crystal; theory; Cr-Br distance to the leaving ligand in the reactant [Å]; total Wiberg-Mayer bond order to the leaving ligand; relaxed force constant of the bond that breaks [N/m]; Bader charge on the leaving ligand in the reactant [e]; electronic dissociation energy to unrelaxed fragments [kJ/mol]
gas-phase reaction CrBr2 → CrBr + Br; PBE0-D3(BJ); 2.314; 0.79; 193; -0.60; 318
gas-phase reaction CrBr → Cr + Br; PBE0-D3(BJ); 2.339; 0.75; 166; -0.66; 326